RbGeBrF2 (space group P21/m) by r2SCAN+rVV10 => electrons per atom (filled shells, Br 4p) 5.5, band centre from the valence band top (filled shells, Br 4p) -1.43 eV, electrons per atom (filled shells, F 2p) 5.6, band centre from the valence band top (filled shells, F 2p) -3.95 eV
SrAlSi (space group I4_1md) by r2SCAN => electrons per atom (filled shells, Al 3p) 2.4, band centre from the Fermi level (filled shells, Al 3p) -2.82 eV, electrons per atom (filled shells, Si 3p) 3.5, band centre from the Fermi level (filled shells, Si 3p) -2.50 eV
Mg2Ir2In (space group P4/mbm) by r2SCAN => electrons per atom (filled shells, Ir 5d) 8.4, band centre from the Fermi level (filled shells, Ir 5d) -2.93 eV, electrons per atom (filled shells, In 5s) 1.3, band centre from the Fermi level (filled shells, In 5s) -6.88 eV, electrons per atom (filled shells, In 5p) 2.5, band centre from the Fermi level (filled shells, In 5p) -3.91 eV
ThRh2B2C (space group I4/mmm) by r2SCAN => electrons per atom (filled shells, B 2p) 2.3, band centre from the Fermi level (filled shells, B 2p) -4.71 eV, electrons per atom (filled shells, C 2p) 3.3, band centre from the Fermi level (filled shells, C 2p) -4.41 eV
RbGe3P3 (space group Pmc2_1) by r2SCAN+rVV10 => electrons per atom (filled shells, Rb 4p) 6.0, band centre from the valence band top (filled shells, Rb 4p) -11.51 eV, electrons per atom (filled shells, Ge 4s) 1.4, band centre from the valence band top (filled shells, Ge 4s) -8.31 eV, electrons per atom (filled shells, Ge 4p) 2.5, electrons per atom (filled shells, P 3p) 3.7
La3Pt4Ga2 (space group C2/m) by r2SCAN => electrons per atom (filled shells, Ga 4s) 1.2, band centre from the Fermi level (filled shells, Ga 4s) -6.93 eV, electrons per atom (filled shells, Ga 4p) 2.2, band centre from the Fermi level (filled shells, Ga 4p) -3.08 eV
WMo3 (space group Immm) by r2SCAN => electrons per atom (filled shells, W 5d) 4.8, band centre from the Fermi level (filled shells, W 5d) -3.09 eV, electrons per atom (filled shells, Mo 4d) 5.2, band centre from the Fermi level (filled shells, Mo 4d) -3.02 eV
GdBi2O4Br (space group P4/mmm) by r2SCAN => electrons per atom (filled shells, Gd 5d) 1.1, band centre from the valence band top (filled shells, Gd 5d) -2.94 eV, electrons per atom (filled shells, Gd 4f) 7.1, band centre from the valence band top (filled shells, Gd 4f) -2.42 eV, electrons per atom (filled shells, Bi 6s) 1.7, band centre from the valence band top (filled shells, Bi 6s) -8.34 eV
C18H14BrN (space group P1) by r2SCAN+rVV10 => electrons per atom (filled shells, C 2p) 2.8, band centre from the valence band top (filled shells, C 2p) -4.83 eV, electrons per atom (filled shells, H 1s) 0.7, band centre from the valence band top (filled shells, H 1s) -5.92 eV, electrons per atom (filled shells, N 2p) 3.5, band centre from the valence band top (filled shells, N 2p) -3.56 eV
GaZrBr7 (space group Pc) by r2SCAN+rVV10 => electrons per atom (filled shells, Ga 4s) 1.0, band centre from the valence band top (filled shells, Ga 4s) -7.22 eV, electrons per atom (filled shells, Ga 4p) 1.6, electrons per atom (filled shells, Zr 4d) 2.5, electrons per atom (filled shells, Br 4p) 5.3, band centre from the valence band top (filled shells, Br 4p) -1.44 eV
La2Mg4PdAg (space group Amm2) by r2SCAN => electrons per atom (filled shells, Ag 4d) 9.8, band centre from the Fermi level (filled shells, Ag 4d) -5.56 eV
IrCuZn (space group C2/m) by r2SCAN => electrons per atom (filled shells, Ir 5d) 8.3, band centre from the Fermi level (filled shells, Ir 5d) -3.07 eV, electrons per atom (filled shells, Cu 3d) 9.7, band centre from the Fermi level (filled shells, Cu 3d) -3.17 eV, electrons per atom (filled shells, Zn 3d) 10, band centre from the Fermi level (filled shells, Zn 3d) -7.58 eV